DFT results

According to DFT-r2SCAN, C migration by the interstitial mechanism in MoN (space group Pnma) (at rest C takes a site of N and pushes that atom out, at the highest saddle for diffusion in three dimensions, C next to 2 N and 3 Mo) has a nearest C–N separation of 1.80 Å, a nearest C–Mo separation of 1.83 Å, a distance between the C atom and the closest Mo site of the perfect lattice of 1.31 Å and a site-to-site distance d for the C jump of 2.59 Å.